formula	case	theory	result
[Ni(C3H4N2)2(H2O)4]²⁺ dissolved in water	octahedral, triplet, ligand bound by 2 ring N, protonated at ring N ×2; ligand, in any protonation state: pyrazole	ωB97M-V/SMD//B3LYP-D4 with no outer waters	intrinsic atomic orbital charge on Ni 1.37 e; mean intrinsic atomic orbital charge per pyrazole ligand 0.13 e; mean intrinsic atomic orbital charge per water ligand 0.09 e; intrinsic atomic orbital charge on the most positive H 0.435 e; spin population on Ni 1.76
[NiCl(OH)(H2O)4] in water	octahedral, triplet	ωB97M-V/SMD//B3LYP-D4 with no outer waters	intrinsic atomic orbital charge on Ni 1.35 e; intrinsic atomic orbital charge on the Cl ligand -0.81 e; intrinsic atomic orbital charge on the hydroxide ligand -0.82 e; mean intrinsic atomic orbital charge per water ligand 0.07 e; intrinsic atomic orbital charge on the most positive H 0.428 e; spin population on Ni 1.77
[Ni(C5H7NO4)(H2O)3] in water	octahedral, triplet, ligand bound by 1 amine N and 2 carboxyl O; ligand, in any protonation state: L-glutamate	ωB97M-V/SMD//B3LYP-D4 with no outer waters	intrinsic atomic orbital charge on Ni 1.36 e; intrinsic atomic orbital charge on the L-glutamate ligand -1.60 e; mean intrinsic atomic orbital charge per water ligand 0.08 e; intrinsic atomic orbital charge on the most positive H 0.431 e; spin population on Ni 1.75
[Ni(C4H5O6)(H2O)4]+ in water	octahedral, triplet, ligand bound by 1 alcohol OH and 1 carboxyl O, protonated at alcohol O, carboxyl O and coordinated alcohol O; ligand, in any protonation state: L-tartrate	ωB97M-V/SMD//B3LYP-D4 with no outer waters	intrinsic atomic orbital charge on Ni 1.40 e; intrinsic atomic orbital charge on the L-tartrate ligand -0.78 e; mean intrinsic atomic orbital charge per water ligand 0.09 e; intrinsic atomic orbital charge on the most positive H 0.437 e; spin population on Ni 1.78